formula, space group, system, functional, remark, result, expt.
Al3NiY3Zn2, "P-62m, No. 189", -2% [0001] uniaxial strain, DFT (PBEsol), -, N(E) within ~0.2 eV of E_F 0.649 states/eV per atom; E_strained − E_unstrained 0.757 meV atom⁻¹; uniaxial stress σ (positive in tension) -0.559 GPa, -
CrInNi2, "Pm-3m, No. 221", -, MACE-MPA-0 (machine-learned potential), -, lowest optical-branch frequency at the BZ center (negative for an imaginary mode) 67.08 1/cm, -
C2GaOTi4, "P-6m2, No. 187", -, MACE-MPA-0 (machine-learned potential), -, G_Hill 87.33 GPa; Young's modulus (Voigt–Reuss–Hill average) 219.8 GPa; C11 293.0 GPa; C12 85.69 GPa; C13 80.82 GPa; C33 286.2 GPa, -
BiS3ScSe2Sn2, "Cm, No. 8", (001) plane strained biaxially by +1.2%, PET-OMat-S (machine-learned potential), -, volume per atom 27.9 Å3/atom, -
Pb5Se6Sn, "P-3m1, No. 164", -, B3LYP, -, calculated E_g 1.05 eV, -
GaO6Y3, "Cmc2_1, No. 36", +2.4% [100] uniaxial strain, DFT (PBEsol), -, CBM effective mass 0.46 m0, -
ordered Ge0.5Si0.5O2, "Pmmm, No. 47", -, DFT-LDA, -, calculated E_g (direct) 2.889 eV, -
S3Y2, "P2_1/m, No. 11", in the Bi2S3 lattice, SOGGA, -, G_Hill 18.63 GPa; Young's modulus (Voigt–Reuss–Hill average) 43.50 GPa; VRH Poisson's ratio 0.168; longitudinal sound velocity v_l (polycrystalline) 3.765 km/s; transverse wave speed c_T in a polycrystalline solid 2.379 km/s, -
CSe2, "Pa-3, No. 205", P = 6 GPa, rVV10, -, calculated E_g 1.45 eV, -
CaSnN2, P4/nmm, -, MACE-MPA-0 (machine-learned potential), -, lowest optical-branch frequency at the BZ center (negative for an imaginary mode) -50.91 1/cm, -
CaGaPd, "P2_1/c, No. 14", -, DFT (PBEsol), -, N(E) within ~0.4 eV of E_F 0.413 states/eV per atom, -
CaMgCoGa2, P4/mmm, -, TASK, -, net magnetization 0.22 μB/atom, -
Ag2CdS2Se2Si, "C2, No. 5", (001) plane strained biaxially by -1.6%, HSE06 hybrid DFT, -, E_onset (α = 10 μm⁻¹) 3.386 eV; reflectance at 589 nm 19.45 %; refractive index at a wavelength of 589 nm 2.572; optical extinction coefficient at a wavelength of 589 nm 0.110; refractive index at a wavelength of 193 nm 2.276; optical extinction coefficient at a wavelength of 193 nm 1.435, -
CdHg2S5Zn2, "R3m, No. 160", -, HSE06 hybrid DFT, -, calculated E_g 1.25 eV, -
Hf3Sn, "Cmcm, No. 63", -, r2SCAN meta-GGA, -, heat of formation -0.25 eV per atom, -
CTi, "P6_3/mmc, No. 194", P = 6 GPa, r2SCAN meta-GGA, -, lattice parameter a 3.017 Å; c-axis length 5.332 Å; density ρ 4.733 g/cm^3; ⟨d_NN⟩ 2.193 Å; distance from carbon to the closest atom in its first coordination shell 2.193 Å; first-shell C bond distance (max.) 2.193 Å, "CTi (fcc, Fm-3m) at ambient pressure: density = 4.94 g/cm³; CTi (hexagonal martensite, P63/mmc) at ambient pressure: a = 3.06 Å (deformation-induced martensite)"
Fe2MnNb3, "P4/mmm, No. 123", -, optB88-vdW, -, spin polarisation in the vicinity of the Fermi level 46.18 %, -
MgSSe2Te3Zn5, "Pm, No. 6", -, DFT-LDA, -, CBM effective mass 0.11 m0, -
LuMnRuGe2, I-4m2, -, DFT (PBEsol), -, heat of formation -0.54 eV per atom, -
chalcopyrite As2CdSi, -, P = 1 GPa, LAK, -, calculated E_g 1.62 eV, As2CdSi (I-42d) at ambient pressure: band gap = 1.52 eV
C2Cl3N, "Cmc2_1, No. 36", P = 3 GPa, HSE06+D3, -, volume per atom 18.0 Å3/atom, -
Ga3N2P, R32, -, HSE12s, -, calculated E_g 2.92 eV, -
Cs2F4O2Te, "I4/mmm, No. 139", -, HSE06 hybrid DFT, doubtful: the cell's symmetry or starting geometry may have kept it from a lower structure, incompressibility 15 GPa, -
Cl6PtS2, "P-1, No. 2", P = 2 GPa, PET-OMat-S+D3(BJ) (machine-learned potential), -, volume per atom 22.5 Å3/atom, -